tungsten molybdenum nitride WMo2N3 [C2/m, monoclinic], +5.4% shear deformation between [100] and [010]
functional: r²SCAN
⟨dNN⟩: 2.130 Å
shortest W nearest-neighbour distance: 2.117 Å
maximum distance from W to its first-shell neighbors: 2.219 Å

ordered Sn0.25Ge0.75 [R3m, rhombohedral], +3% shear deformation between [0001] and [1-100]
functional: PBE
⟨dNN⟩: 2.545 Å
shortest Ge nearest-neighbour distance: 2.494 Å
maximum distance from Ge to its first-shell neighbors: 2.692 Å

CuScCl4 [P2/m], on the lattice of CuInCl4
functional: PBE+D3(BJ)
⟨dNN⟩: 2.495 Å
mean distance d_avg of the 6 nearest atoms from the Sc site: 2.511 Å

GeS [Pnma, orthorhombic], lattice fixed to that of GeSe
functional: rev-vdW-DF2
⟨dNN⟩: 2.436 Å
mean distance d_avg of the 3 nearest atoms from the S site: 2.499 Å